First-principles data

r2SCAN gives monoclinic Pd4CuSn (010) (space group C2/m) (4.3 Å thick) a surface energy σ of 1.6 J/m².

MS0 gives Ti substituting for Ru in RuTlF6 (space group R-3) (1 in 4) (remark: doubtful: it includes the strain energy of another functional's geometry) an energy of substitution of -6.5 eV.

r2SCAN+D3(BJ)-ATM gives a neutral missing O atom (VO) in rhombohedral Ca2LaTaO6 (space group R-3) (simulation box of 30 atoms) a calculated largest spacing between adjacent energy levels near the Fermi level of 3.115 eV and a calculated ε(lowest unoccupied) − ε(highest occupied) of 0.896 eV.

PBEsol gives the (11-20) surface of Hf4InGaN2 (space group P-6m2) (6.4 Å film) a work function of 3.4 eV.